Computed values

Q: What does r2SCAN+rVV10 give for InOCl (Pmmn)?
A: The mean Bader basin volume (In) is 12.8 Å³, the mean Bader basin volume (O) is 14.0 Å³ and the mean Bader basin volume (Cl) is 31.3 Å³.